{"formula": "ordered GaPSe1.5Te1.5", "sg": "P2/m", "xc": "DFT (r2SCAN)", "remark": "doubtful: it includes the strain energy of another functional's geometry", "ΔE_f [eV per atom]": -0.1}
{"formula": "CuZn3La4", "sg": "Pmm2", "xc": "DFT (r2SCAN)", "ΔE_f [eV per atom]": -0.2}
{"formula": "ReSnSe4", "sg": "C2/m", "xc": "rVV10", "ΔE_f [eV per atom]": -0.1}
{"formula": "Co3CuAl4", "sg": "Pmmm", "xc": "MS-PBEl", "remark": "doubtful: it includes the strain energy of another functional's geometry", "ΔE_f [eV per atom]": -0.5}
{"formula": "CoWS2Se2", "sg": "P-3m1", "xc": "rev-vdW-DF2", "ΔE_f [eV per atom]": -0.4}
{"formula": "InGa2Te4", "sg": "Pm", "xc": "r2SCAN+D3(BJ)", "ΔE_f [eV per atom]": -0.3}
{"formula": "Ga5InPSb5", "sg": "P3m1", "xc": "DFT-PBEsol", "ΔE_f [eV per atom]": -0.1}
{"formula": "AlMn2WB4", "sg": "Pmmm", "xc": "DFT (r2SCAN)", "remark": "doubtful", "ΔE_f [eV per atom]": -0.3}
{"formula": "V2Ti4Ge5", "sg": "Ibam", "xc": "PET-OMat-S (machine-learned potential)", "ΔE_f [eV per atom]": -0.6}
{"formula": "RhGe4", "sg": "P3121", "xc": "optB88-vdW", "remark": "doubtful: it includes the strain energy of another functional's geometry", "ΔE_f [eV per atom]": -0.1}
{"formula": "Sn8Co", "sg": "P-62m", "xc": "DFT-PBEsol", "ΔE_f [eV per atom]": 0.0}
{"formula": "AlZr6Si", "sg": "P-6m2", "xc": "DFT-PBEsol", "ΔE_f [eV per atom]": -0.4}
{"formula": "BiSrSeS", "sg": "R3m", "xc": "RPA@r2SCAN", "ΔE_f [eV per atom]": -1.1}
{"formula": "CoPt4Mo3", "sg": "Cmm2", "xc": "DFT (r2SCAN)", "ΔE_f [eV per atom]": -0.1}
{"formula": "InAl3BN5", "sg": "Cm", "xc": "MACE-MPA-0 (machine-learned potential)", "ΔE_f [eV per atom]": -0.9}
{"formula": "SnHfFeLiO6", "sg": "R3", "xc": "DFT (r2SCAN)", "remark": "not the ground state", "ΔE_f [eV per atom]": -2.3}
{"formula": "Ni5Rh4", "sg": "I4/mmm", "xc": "rMS-RPBEl", "remark": "doubtful: it includes the strain energy of another functional's geometry", "ΔE_f [eV per atom]": 0.0}
{"formula": "NbWS4", "sg": "P-6m2", "xc": "r2SCAN+D3(BJ)", "ΔE_f [eV per atom]": -1.1}
{"formula": "Ag2BeGeS4", "sg": "I-42m", "xc": "DFT-PBEsol", "ΔE_f [eV per atom]": -0.4}
{"formula": "ZrAg2Sr2Se4S", "sg": "Cm", "xc": "LAK", "remark": "doubtful: it includes the strain energy of another functional's geometry", "ΔE_f [eV per atom]": -1.4}
{"formula": "CuAu3", "sg": "Pmmn", "expt.": "CuAu3 (phase not stated): formation enthalpy -16.1 kJ/mol (298 K)", "xc": "LAK", "remark": "doubtful: it includes the strain energy of another functional's geometry", "ΔE_f [eV per atom]": 0.0}
{"formula": "SnBaO2", "sg": "Pmmn", "xc": "mBEEF", "remark": "doubtful: it includes the strain energy of another functional's geometry", "ΔE_f [eV per atom]": -2.1}
{"formula": "Tl2CuCl2Br2", "sg": "I4/mmm", "xc": "DFT (r2SCAN)", "ΔE_f [eV per atom]": -0.9}
{"formula": "ZnCd5S2Te4", "sg": "Cm", "xc": "BEEF-vdW", "remark": "doubtful: it includes the strain energy of another functional's geometry", "ΔE_f [eV per atom]": -0.5}